formula  system  theory  remark  result
Ga₂O₃ (amorphous)  Ga atom (neighbours O at 1.87, 1.87 and 1.92 Å; H at 1.56 Å; nearest metal Ga at 2.85 Å; 1.56 Å from the defect) at an O vacancy holding one H (charge -1; as H on metal; the missing O was bonded to 3 Ga; nearest metals Ga at 1.5 Å, Ga at 1.7 Å, Ga at 2.2 Å, Ga at 2.9 Å and Ga at 3.4 Å)  HSE06 on r2SCAN geometries  such values missed their lab check; a learned potential made the glass; metals trap two of the electrons, and in HSE06 such forms are almost never as stable as charge +1; includes a lasting rearrangement of the glass  NQCC C_Q for Ga-71 -22.7 MHz; asymmetry parameter of the nuclear quadrupole interaction 0.49
a-InGaZnO₄ cooled at a rate of 270 × 10¹² K/s  Ga atom (bonded to 4 O at 1.80 to 1.88 Å), non-defective cell, melt-quench realization 8  r2SCAN  such values missed their lab check; a learned potential made the glass  NQCC C_Q for Ga-71 -16.3 MHz; asymmetry parameter of the nuclear quadrupole interaction 0.71
amorphous InGaZnO_x (In/Ga/Zn molar ratio 1/1/4)  Ga atom (bonded to 4 O; 3.05 Å from the defect) at interstitial H (charge -1; as a hydroxyl; nearest metals Zn at 2.4 Å, Zn at 2.6 Å, Zn at 2.6 Å, Ga at 2.7 Å and In at 2.7 Å)  LAK on r2SCAN geometries  such values missed their lab check; a learned potential made the glass; the structure isn't a minimum in HSE06; it may ionize in a larger cell; metals trap two of the electrons, and in HSE06 such forms are almost never as stable as charge +1  NQCC C_Q for Ga-71 -15.9 MHz
amorphous InGaZnO_x (In/Ga/Zn molar ratio 1/3/2)  Ga atom (neighbours O at 1.79, 1.81, 1.88 and 1.98 Å; nearest metal Ga at 2.90 Å; 2.81 Å from the defect) at interstitial H (charge +1; as a hydroxyl; nearest metals Zn at 2.4 Å, Zn at 2.5 Å, In at 2.6 Å, Ga at 2.6 Å and In at 2.7 Å)  LAK on r2SCAN geometries  such values missed their lab check; a learned potential made the glass  NQCC C_Q for Ga-71 28.2 MHz; asymmetry parameter of the nuclear quadrupole interaction 0.26
amorphous InGaZnO_x (In/Ga/Zn molar ratio 2/2/1)  Ga atom (bonded to 4 O at 1.80 to 1.86 Å) (the higher in coupling of 2 such), non-defective cell, melt-quench realization 2  HSE06 on r2SCAN geometries  such values missed their lab check; a learned potential made the glass  NQCC C_Q for Ga-71 20.8 MHz
amorphous InGaZnO_x (In/Ga/Zn molar ratio 3/2/1)  Ga atom (bonded to 4 O; 2.96 Å from the defect) at interstitial H (charge +1; as a hydroxyl; nearest metals Zn at 2.4 Å, Ga at 2.5 Å, In at 2.6 Å, In at 2.9 Å and Ga at 3.0 Å)  HSE06 on r2SCAN geometries  such values missed their lab check; a learned potential made the glass; the sign means little, as η is near 1  NQCC C_Q for Ga-71 -12.6 MHz